Calculated properties

crystal; space group; method; remark; magnetic moment [μB per atom]
WLa2O5; P-1, #2; r²SCAN; -; 0.00
Ru2MnO6; P42/mnm, #136; r²SCAN; -; 0.00
CeKCl3; Pnma, #62; r2SCAN+U; the magnetic order is undecided; 0.40
indium(III) antimonide; C2/m, #12; r2SCAN+rVV10; -; 0.00
SnIrZr2; P4/mmm, #123; r²SCAN; -; 0.00
Ni2WO5; P-1; r2SCAN+U; the magnetic order is undecided; 0.25
Ni2Y; P63/mmc, #194; r²SCAN; -; 0.00
SrMg2O3; Pmmn; r²SCAN; -; 0.00